Simulation summary

Compound	Space group	Functional	Result
orthorhombic rubidium metaphosphate	Cmcm	DFT-r2SCAN	nearest neighbours (P–O) 1.49 Å; nearest neighbours (Rb–O) 2.96 Å
monoclinic Pu$_2$NaKBr$_8$	P2/m	r2SCAN+U	nearest neighbours (Pu–Br) 2.83 Å; nearest neighbours (Na–Br) 2.93 Å; nearest neighbours (K–Br) 3.17 Å
Sc2VCo3	P63/mmc	DFT-r2SCAN	nearest neighbours (V–Co) 2.40 Å; nearest neighbours (Sc–Co) 2.73 Å
tetragonal PbSrCs$_2$Br$_6$	P4/mmm	r2SCAN+rVV10	nearest neighbours (Pb–Br) 2.95 Å; nearest neighbours (Sr–Br) 2.95 Å; nearest neighbours (Cs–Br) 4.15 Å
tetragonal PtIrCaGe$_2$	I-4m2	DFT-r2SCAN	nearest neighbours (Ir–Ge) 2.49 Å; nearest neighbours (Pt–Ge) 2.49 Å; nearest neighbours (Ca–Ge) 3.18 Å
monoclinic C$_8$H$_{14}$O$_{10}$	P2$_1$/c	r2SCAN+rVV10	nearest neighbours (H–O) 0.98 Å; nearest neighbours (C–H) 1.09 Å; nearest neighbours (C–O) 1.22 Å
KInHfTe3	P21/m	r2SCAN+rVV10	nearest neighbours (Hf–Te) 2.78 Å; nearest neighbours (In–Te) 3.08 Å; nearest neighbours (K–Te) 3.42 Å
orthorhombic Sn$_3$GaSr$_4$	Pmm2	DFT-r2SCAN	nearest neighbours (Ga–Sn) 2.85 Å; nearest neighbours (Sn–Sn) 2.93 Å; nearest neighbours (Sr–Ga) 3.40 Å; nearest neighbours (Sr–Sn) 3.45 Å
rhombohedral AlGaK$_2$F$_6$	R-3	DFT-r2SCAN	nearest neighbours (Al–F) 1.82 Å; nearest neighbours (Ga–F) 2.50 Å; nearest neighbours (K–F) 2.68 Å
rhombohedral Ga$_3$Ag$_6$Sr$_2$	R-3c	DFT-r2SCAN	nearest neighbours (Ag–Ga) 2.65 Å; nearest neighbours (Sr–Ag) 3.29 Å
rhombohedral NpLa$_3$Na$_4$Te$_8$	R-3m	r2SCAN+rVV10	nearest neighbours (Np–Te) 3.18 Å; nearest neighbours (La–Te) 3.22 Å; nearest neighbours (Na–Te) 3.25 Å
La6Sb5S	C2/m	r2SCAN+rVV10	nearest neighbours (La–S) 3.13 Å; nearest neighbours (La–Sb) 3.21 Å
KAg(NO3)2	P21/c	DFT-r2SCAN	nearest neighbours (N–O) 1.24 Å; nearest neighbours (Ag–O) 2.36 Å; nearest neighbours (K–O) 2.78 Å
monoclinic NpLa$_2$Cs$_3$S$_6$	C2/m	r2SCAN+rVV10	nearest neighbours (Np–S) 2.85 Å; nearest neighbours (La–S) 2.91 Å; nearest neighbours (Cs–S) 3.50 Å
monoclinic Pd$_2$Rh$_3$B$_2$	C2/m	DFT-r2SCAN	nearest neighbours (Rh–B) 2.07 Å; nearest neighbours (Pd–B) 2.18 Å
monoclinic CuBaSbSe$_3$	P2$_1$/m	r2SCAN+rVV10	nearest neighbours (Cu–Se) 2.45 Å; nearest neighbours (Sb–Se) 2.82 Å; nearest neighbours (Ba–Se) 3.24 Å
trigonal NiCaBaF$_6$	P-31c	r2SCAN+U	nearest neighbours (Ni–F) 2.02 Å; nearest neighbours (Ca–F) 2.24 Å; nearest neighbours (Ba–F) 2.61 Å
tetragonal Ga$_3$VTi$_4$	I4/mmm	DFT-r2SCAN	nearest neighbours (Ti–Ga) 2.68 Å; nearest neighbours (Ti–V) 2.69 Å
tetragonal Ni$_2$Y$_5$Sb	I4/mcm	DFT-r2SCAN	nearest neighbours (Ni–Ni) 2.84 Å; nearest neighbours (Y–Ni) 2.86 Å; nearest neighbours (Y–Sb) 3.26 Å
orthorhombic AlI$_3$Cl$_4$	Pmn2$_1$	r2SCAN+rVV10	nearest neighbours (Al–Cl) 2.10 Å; nearest neighbours (I–I) 2.74 Å
orthorhombic Pt$_2$Sr$_7$Na$_3$	Cmmm	DFT-r2SCAN	nearest neighbours (Sr–Pt) 2.94 Å; nearest neighbours (Na–Na) 4.05 Å; nearest neighbours (Na–Sr) 4.14 Å
rhombohedral Rh$_3$La	R-3m	DFT-r2SCAN	nearest neighbours (Rh–Rh) 2.62 Å; nearest neighbours (La–Rh) 3.07 Å
tetragonal Mo$_5$Nb$_4$Zr	P4/mmm	DFT-r2SCAN	nearest neighbours (Nb–Mo) 2.77 Å; nearest neighbours (Zr–Mo) 2.88 Å
rhombohedral Al$_2$Mo$_3$Nb$_3$	R32	DFT-r2SCAN	nearest neighbours (Nb–Mo) 2.53 Å; nearest neighbours (Mo–Al) 2.81 Å
Rb2Hg3Sn2S8	P21/c	r2SCAN+rVV10	nearest neighbours (Hg–S) 2.35 Å; nearest neighbours (Sn–S) 2.35 Å; nearest neighbours (Rb–S) 3.29 Å
hexagonal Pd$_4$YLaGe$_2$	P-6m2	DFT-r2SCAN	nearest neighbours (Pd–Ge) 2.62 Å; nearest neighbours (Y–Pd) 2.92 Å; nearest neighbours (La–Pd) 3.09 Å
tetragonal GaAu$_3$Sr	I4mm	DFT-r2SCAN	nearest neighbours (Au–Ga) 2.46 Å; nearest neighbours (Sr–Au) 3.39 Å
Na2AcTcN4	Pmn21	DFT-r2SCAN	nearest neighbours (Tc–N) 1.79 Å; nearest neighbours (Na–N) 2.33 Å; nearest neighbours (Ac–N) 2.41 Å
orthorhombic Cu$_3$Pd$_2$La$_3$	Cmcm	DFT-r2SCAN	nearest neighbours (Cu–Cu) 2.42 Å; nearest neighbours (Pd–Cu) 2.57 Å; nearest neighbours (La–Pd) 3.03 Å
orthorhombic Pb$_3$RaSe$_4$	Cmmm	r2SCAN+rVV10	nearest neighbours (Pb–Se) 3.06 Å; nearest neighbours (Ra–Se) 3.25 Å
K2PdF5	P4/mmm	DFT-r2SCAN	nearest neighbours (Pd–F) 1.96 Å; nearest neighbours (K–F) 2.91 Å
tetragonal Ga$_4$PdIr$_3$	P4/mmm	DFT-r2SCAN	nearest neighbours (Ir–Ga) 2.63 Å; nearest neighbours (Pd–Ga) 2.63 Å